Simulation summary

r²SCAN with HSE06 band edges run on ordered In0.5Al0.5P in P-4m2, no. 115, Ni(i) defect (remark: a lower state may be missing; such peaks were too low in GaN) finished: photoluminescence peak energy for radiative recombination of a conduction-band electron with the defect in charge state +1 = 1.40 eV